Calculations on the orthorhombic Sn2InCuCo2Ta2Ti(130) surface [Imm2] (without spin polarization) with DFT-r2SCAN yield a vacuum work function of 3.83 eV.
Calculations on the (001) surface of Zr6CuAu2 [Fmmm] with DFT-PBEsol yield a vacuum work function of 4.50 eV.